First-principles data

DFT-PBEsol run on CaAlPO [P63mc] finished: elastic stiffness c13 = 49.61 GPa, elastic stiffness c33 = 119.8 GPa, elastic stiffness c44 = 47.33 GPa, Poisson's ratio (Voigt–Reuss–Hill average) = 0.255, longitudinal sound speed in the polycrystalline material = 7.253 km s⁻¹, transverse sound velocity v_t of the polycrystalline aggregate = 4.157 km s⁻¹
hybrid DFT (HSE06) run on Al3Au4Ti [P4/mmm] finished: formation energy from the elements = -0.38 eV per atom
DFT (r2SCAN) run on alpha-rhombohedral boron, +2.25% [11-20] uniaxial strain finished: static dielectric constant ε_0 = 9.2 [observed: unstrained B (phase not stated): static permittivity 13 (at 0.5 MHz)]
DFT (r2SCAN) run on Ba2SH2 [P-3m1], at 6 GPa finished: static dielectric constant ε_0 = 9.0
vdW-DF2 run on AlGa3P2Sb2 [R3m] finished: average volume per atom = 27.4 Å³/atom
DFT (r2SCAN) run on NiSiTa [F-43m], (001)-plane biaxial strain: -1% (remark: without LO-TO splitting) finished: highest optical phonon frequency at Γ = 318 cm⁻¹
SevenNet-l3i5 (machine-learned potential) run on B2HfO6Sr [R-3c] finished: elastic stiffness c44 = 23.49 GPa, Poisson's ratio (Voigt–Reuss–Hill average) = 0.324, longitudinal sound speed in the polycrystalline material = 5.493 km s⁻¹, transverse sound velocity v_t of the polycrystalline aggregate = 2.805 km s⁻¹, Θ_D (elastic) = 403.4 K
DFT-PBEsol run on orthorhombic lanthanum tantalate finished: formation energy from the elements = -3.29 eV per atom